Simulation summary

Formula & Space group & Theory & Computed smallest direct gap from G0W0 with spin-orbit coupling [eV] & Computed G0W0+SOC direct–fundamental gap difference [eV] \\
\hline
Mg$_2$CdSe$_3$ & Cc, no. 9 & G0W0 from r2SCAN (with r2SCAN's spin-orbit coupling added) & 3.43 & 0.00 \\